DFT results

[transition-state theory on r2SCAN+rVV10] α-cristobalite SiO2(101) with 4.9 Si-H per nm², etch step (*O)3SiH + HF(g) → (*O)3SiF + H2(g) (HF replacing H), cell area 1.63 nm² (remark: this method missed its lab check on barriers): log₁₀[r(1 Torr, 25 °C)/s⁻¹] for reaction from the gas phase (r per free site) = -15.6, log₁₀[r(1 Torr, 250 °C)/s⁻¹] for reaction from the gas phase (r per free site) = -7.6, log₁₀[r(1 Torr, 600 °C)/s⁻¹] for reaction from the gas phase (r per free site) = -3.3, log10 of the rate constant in s⁻¹ for reaction from the adsorbed state at 25 °C = -11.4, log10 of the rate constant in s⁻¹ for reaction from the adsorbed state at 250 °C = -1.3, log10 of the rate constant in s⁻¹ for reaction from the adsorbed state at 600 °C = 4.0
[LAK ΔSCF on r2SCAN geometries] amorphous In-Ga-Zn oxide (In:Ga:Zn = 2:1:1), O atom (neighbours Ga at 1.91 Å (which has 4 O), Ga at 1.94 Å (4 O), Zn at 2.16 Å (4 O), In at 2.31 Å (5 O)), defect-free, quenched sample 1 (remark: not checked against measurements; a learned potential made the glass): oxygen 1s core-level binding energy minus its mean value in the film without defects = 0.49 eV
[HSE06 on r2SCAN+rVV10 geometries] free-standing (001) slab of monoclinic (P21/c) Hf0.5Zr0.5O2 with 8 cation layers, Hf planes alternating with Zr planes, no capping or adsorbates (remark: not checked against measurements): surface energy γ (mean of both faces) = 1.5 J/m², energy measured from that of the bulk P21/c monoclinic structure = 320.6 meV per cation, ΔE_bulk of the parent phase relative to the m-phase (P21/c) = 0.1 meV per cation, absolute electrostatic potential energy difference between the vacuum regions on either side of the slab = 0.17 eV
[PBEsol on rescaled r2SCAN geometries] cubic Ir [Fm-3m], freestanding [111]-oriented nanowire, 0.81 nm in diameter,, 24-atom repeat unit (remark: functionals differ widely on its moments): g(EF), electronic density of states per atom at the Fermi level = 1.80 states/(eV atom)
[r²SCAN] O vacancy near the interface of SiO2 on Si0.75Ge0.25(001) strained to Si, 5.7 Å into the amorphous SiO2 from interface 1, total charge 0, reaction: Si-Si + H2O → Si-OH + H-Si (remark: one path at one site in one model; not checked against measurements): relative energy of the initial state (zero: separated neutral site and H2O gas molecule) = -0.37 eV, apparent activation energy relative to the separated neutral site and gas-phase H2O = 1.04 eV, EFS − E(site⁰) − E(H2O, gas) = -2.12 eV
[r²SCAN] an extra N atom in amorphous WSi2, mean over cells, without zero-point energy (remark: not checked against measurements; for H in metallic glasses such barriers are mostly above the measured ones; a learned potential made the glass): activation energy for permeation per atom relative to N2 gas = 1.34 eV, Ea,diff = 2.23 eV
[r²SCAN] a-InGaZnO (In:Ga:Zn = 4:2:3), O atom (bonded to 2 In and 1 Ga; 2.64 Å from the defect) at interstitial H (charge +1; as a hydroxyl; nearest metals Zn at 2.4 Å, Zn at 2.5 Å, Ga at 2.6 Å, In at 2.7 Å and In at 2.8 Å) (remark: not checked against measurements; a learned potential made the glass; without the cell's charged background, about 0.2 eV higher per unit of positive charge; with the core hole its sign may differ): initial-state contribution to the O 1s binding energy shift from the average over O atoms in the defect-free film = -0.29 eV, initial-state contribution to the O 1s binding energy shift, referenced to the same atom with no defect present = 0.06 eV
[r²SCAN] m-ZrO2, Cl_O-O_i complex, O site (3 × Zr, 2.05–2.16 Å), q = +1: q_Bader(O) for one atom 1.4 Å from the defect center = -0.71 e, q_Bader(Zr) for one atom 2.0 Å from the defect center = 2.63 e, q_Bader(Zr) for one atom 2.3 Å from the defect center = 2.61 e, q_Bader(O) for one atom 2.3 Å from the defect center = -1.35 e, q_Bader(O) for one atom 2.6 Å from the defect center = -0.72 e, q_Bader(Zr) for one atom 2.7 Å from the defect center = 2.60 e